Calculated properties

r²SCAN+rVV10 shifted to the HSE06 gap gives C18H4Cl4N4S4 [P-1, no. 2] an optical absorption coefficient for vertical transitions at a wavelength of 589 nm of 24 per μm.
DFT-r2SCAN gives HgZn(SCN)4 [I-4, no. 82] a zz component of the Hg electric-field-gradient tensor in its principal axis system of 8.98 ×10²¹ V/m², a Hg quadrupolar asymmetry parameter ηQ of 0.00, an abs(CQ) for Hg of 84.0 MHz and a highest Hg NQR frequency of 42.0 MHz.
r²SCAN+U predicts that Li3Cr2O5 [P-1] has an effective electron mass at 19° to the ab-plane normal of 30 m_e.
DFT-r2SCAN predicts that recoil-free γ-ray resonance absorption by gold-197 in Pt2AuIn intermetallic [Pmmm, no. 47] has a quadrupole splitting ΔEQ of Au of 0.94 mm/s, a zz component of the Au electric-field-gradient tensor in its principal axis system of 8.31 ×10²¹ V/m² and an Au quadrupolar asymmetry parameter ηQ of 0.62.